Computed values

Al₄CuIrTa₄ [Amm2] | r2SCAN | energy of formation: -0.4 eV per atom
AlPt₆Ti [P4/mmm] | PBEsol | volume: 15 Å³ per atom
Al₂Ga₃InN₆ [P4̄m2] | r2SCAN | mean electron mass: 0.23 electron masses
TiWSi4 [F222] | HSE06 | density of states within about 0.2 eV of the Fermi level: 0.187 states/eV per atom
Ge₂In₂S₅ [P3̄m1] | rVV10 | density of states within about 0.2 eV of the Fermi level: 0.221 states/eV per atom | shear modulus (Hill average): 18.74 GPa | Young's modulus (Hill average): 48.68 GPa | elastic constant C11: 94.51 GPa | elastic constant C12: 40.01 GPa | elastic constant C13: 23.35 GPa
HfMg₂Zn₆ [P6/mmm] | r2SCAN+D3(BJ)-ATM | volume: 16 Å³ per atom
CaMoN₂ [P6₃/mmc] | SOGGA11 | volume: 11 Å³ per atom
Be₃S₃SeZn [P3m1] | mTASK | hole mass (harmonic mean over directions): 0.578 m_e